Simulation summary

crystal & space group & method & result \\
\hline
Na3PuS4 & P2/c & r2SCAN & effective density of states in the valence band at room temperature 1.4e+20 cm⁻³; ΔE to next VB (same spin) 0.01 eV; depth of the opposite-spin valence-band top below the VBM 0.28 eV \\
YNiCu11 & C2/m, No. 12 & r2SCAN & interband imaginary permittivity ε″ at 3 eV 11; interband imaginary permittivity ε″ at 5 eV 4.7 \\
ordered Rb0.5K0.5SnSb & P3m1, No. 156 & HSE06 & calculated VBM–CBM gap 0.7 eV \\
CeCdCl6 & C2/m, No. 12 & HSE06 & calculated minimum direct band gap 2.87 eV; calculated band gap with SOC 2.76 eV \\
SrEu2NpO6 & C2/m, No. 12 & HSE06 & calculated VBM–CBM gap 0.1 eV \\
Na3Ca2WO6 & C2/m, No. 12 & r2SCAN+U & energy above the hull (EAH) 30 meV atom⁻¹; calculated density 4.68 g/cm^3 \\
Ti3TaSe8 & R-3m, No. 166 & r2SCAN+rVV10 & Ti 3d PDOS at E_F (states/eV/Ti atom) 0.88; Ta 5d PDOS at E_F (states/eV/Ta atom) 1.01; Se 4p PDOS at E_F (states/eV/Se atom) 0.14 \\
Rb3AgPu2O9 & P-3m1 & r2SCAN & closest Pu–O contact distance 1.93 Å; closest Ag–O contact distance 2.40 Å; closest Rb–O contact distance 3.00 Å \\
dilithium tetrachlorocuprate(II) & C2/m, No. 12 & r2SCAN+U & formation energy -1.5 eV atom⁻¹ \\
SrLa3Al8 & R3m, No. 160 & r2SCAN & interband imaginary permittivity ε″ at 0.5 eV 65; interband imaginary permittivity ε″ at 0.75 eV 69; interband imaginary permittivity ε″ at 1 eV 47; interband imaginary permittivity ε″ at 1.25 eV 38; interband imaginary permittivity ε″ at 1.5 eV 34; interband imaginary permittivity ε″ at 2 eV 24 \\
aluminum monotelluride & C2/m, No. 12 & r2SCAN+rVV10 shifted to the HSE06 gap & n(589 nm) at 29° from the a axis 2.93; refractive index along the b axis at 589 nm 3.04; refractive index at 589 nm at 46° to the c axis 3.08 \\
chromium oxybromide & Pmmn, No. 59 & r2SCAN+U+rVV10 & bulk/shear modulus ratio 1.47; longitudinal sound velocity 4.47 km s⁻¹; S-wave velocity V_S 2.67 km s⁻¹; mean acoustic wave velocity 2.95 km s⁻¹; Debye temperature 339 K; κ_min 0.81 W/mK \\
BaNiCuGa & R3m, No. 160 & r2SCAN & small-sphere absorption in water over the 400–700 nm range 29 μm²/μm³; small-sphere absorption in water over the 700–1350 nm range 6.7 μm²/μm³ \\
MgGe4V2O12 & P1 & r2SCAN+U & DOS effective mass m_d* of the conduction band 9.7 m_0; electron effective density of states (Nc) at room temperature 7.5e+20 cm⁻³; splitting between the lowest CB and the next like-spin CB 0.04 eV; m_h* 18 m_0; density of states effective mass of holes 12 m_0; effective density of states in the valence band at room temperature 1e+21 cm⁻³ \\
LaCu3Zn2 & P6/mmm & r2SCAN & resistivity × MFP, worst axis 16.4 ×10⁻¹⁶ Ω m² \\
MgSn2Sb2 & Cmc21 & r2SCAN+rVV10 & elastic stiffness C11 73.3 GPa; elastic stiffness C12 41.8 GPa; elastic stiffness C13 23.9 GPa; elastic stiffness C22 64.8 GPa; elastic stiffness C23 28.0 GPa; elastic stiffness C33 34.8 GPa \\
IrPSe & Pmn21, No. 31 & HSE06 & calculated VBM–CBM gap 1.6 eV \\
A-site-ordered perovskite LaCu3Fe4O12 & - & r2SCAN+U & bulk/shear modulus ratio 2.01; longitudinal sound velocity 7.53 km s⁻¹; S-wave velocity V_S 4.12 km s⁻¹; mean acoustic wave velocity 4.59 km s⁻¹; Debye temperature 630 K; κ_min 1.9 W/mK \\
YNb2Pd9 & I4/mmm, No. 139 & r2SCAN & calculated VBM–CBM gap 0.0 eV \\
Y2RuGa & P4/mmm, No. 123 & r2SCAN & average Bader volume of Y 15.5 Å^3; average Bader volume of Ru 28.1 Å^3; average Bader volume of Ga 25.1 Å^3 \\
rock-salt yttrium mononitride & - & r2SCAN shifted to the HSE06 gap & direct optical absorption coefficient α at λ = 589 nm 18 per μm; ideal solar cell efficiency for a 0.5 μm thick absorber with direct absorption only 19.5 % \\
C2H10Cl2N2Pt & P4/mnc, No. 128 & r2SCAN+rVV10 & m_e* (∥ ab) 1.7 m_0; effective electron mass in the c direction 7.0 m_0 \\
ordered Ti3In0.75Al0.25 & P4/mmm, No. 123 & r2SCAN & resistivity × MFP, worst axis 29.6 ×10⁻¹⁶ Ω m²; spin polarization P of the electric current 6 % \\
Ga & C2/m & r2SCAN & Bader partial charge averaged over Ga sites 0.00 e \\
Ra3PbS4 & Pmmm, No. 47 & r2SCAN+rVV10 shifted to the HSE06 gap & long-wavelength refractive index 2.38; high-frequency relative permittivity 5.68; index of refraction n for 589 nm light 2.59; zero-frequency electronic birefringence Δn(0) 0.098; double refraction for 589 nm light 0.232; direct absorption onset at α = 1 μm⁻¹ 2.76 eV \\
Ba3VO6 & Cmc21, No. 36 & r2SCAN shifted to the HSE06 gap & index of refraction along a at a wavelength of 589 nm 1.91; refractive index along the b axis at 589 nm 1.90; refractive index for 589 nm light polarised parallel to the c-axis 0.93 \\
LiCd2GaS4 & I-42m, No. 121 & r2SCAN with spin–orbit coupling & r2SCAN band gap with spin-orbit coupling 2.48 eV \\
CuNbO3F & P-1, No. 2 & HSE06 & calculated VBM–CBM gap 4.0 eV \\
YRhAs & Pnma, No. 62 & r2SCAN & Y-site V_zz -3.74 ×10²¹ V/m²; quadrupole asymmetry parameter for yttrium 0.84; Rh-site V_zz 4.67 ×10²¹ V/m²; quadrupole asymmetry parameter for rhodium 0.46; As-site V_zz -5.52 ×10²¹ V/m²; quadrupole asymmetry parameter for arsenic 0.87 \\
YNbCo2Sb2 & Pmn21, No. 31 & r2SCAN shifted to the HSE06 gap & long-wavelength refractive index 4.15; high-frequency relative permittivity 17.2; index of refraction n for 589 nm light 5.80; zero-frequency electronic birefringence Δn(0) 0.081; double refraction for 589 nm light 0.348; direct absorption onset at α = 1 μm⁻¹ 1.53 eV \\
CeGdSe4S2 & Amm2 & r2SCAN+rVV10 & 5d-projected electron count per Ce site in the occupied bands 2.1; 4f-projected electron count per Ce site in the occupied bands 1.2; occupied Ce 4f band centre relative to E_F -0.74 eV; 5d-projected electron count per Gd site in the occupied bands 1.9; 4f-projected electron count per Gd site in the occupied bands 7.1; occupied Gd 4f band centre relative to E_F -5.12 eV \\
Sr2NiPt4Sn3 & P-4m2, No. 115 & r2SCAN & 5p-projected electron count per Sn site in the occupied bands 3.0; occupied Sn 5p band centre relative to E_F -3.39 eV \\